Simulation summary

[PET-OMat-S (machine-learned potential)] Na2HgSe2 (I4/mmm): V/N = 31 Å^3/atom
[r2SCAN meta-GGA] Ag9Au (P4/mmm): V/N = 17 Å^3/atom